Q: What does LAK on r2SCAN geometries give for an O atom (bonded to 1 Ga and 3 Zn; 2.84 Å from the defect) at interstitial H (charge +1; as a hydroxyl; nearest metals Ga at 2.3 Å, In at 2.5 Å, Ga at 2.5 Å, Zn at 2.6 Å and Ga at 2.7 Å) in amorphous phase of InGaZnO4 (270 K/ps quench) (remark: such values missed their lab check; a learned potential made the glass)?
A: The C_Q (e²qQ/h) of ¹⁷O is -3.04 MHz.

Q: What does HSE06 on r2SCAN geometries give for an O atom (bonded to 3 Ga and 1 Zn; 3.79 Å from the defect) at interstitial H (charge +1; as a hydroxyl; nearest metals Ga at 2.4 Å, Ga at 2.6 Å, Ga at 2.6 Å, Ga at 2.8 Å and Ga at 3.4 Å) in amorphous Ga-Zn-O with Ga:Zn = 5:1 (remark: such values missed their lab check; a learned potential made the glass; includes a lasting rearrangement of the glass)?
A: The C_Q (e²qQ/h) of ¹⁷O is -4.16 MHz.